Calculated properties

With r2SCAN+D3(BJ), we obtain for monoclinic zirconium selenide (ZrSe3) (No. 11) (uniaxially strained by +2% along [010], zero transverse strain) an avg. NN distance r_NN of 2.545 angstrom, a min. Se–1NN distance of 2.343 angstrom and a maximum distance from Se to its first-shell neighbors of 2.888 angstrom.
With r2SCAN+rVV10, we obtain for monoclinic W2OF8 (No. 12) a b of 8.688 angstrom, a c-axis lattice parameter of 6.522 angstrom, a ρ_calc of 5.343 g cm⁻³, an avg. NN distance r_NN of 1.881 angstrom, a lattice parameter β (conventional cell) of 90.86 deg and an average distance between W and its 6 nearest neighbours of 1.920 angstrom.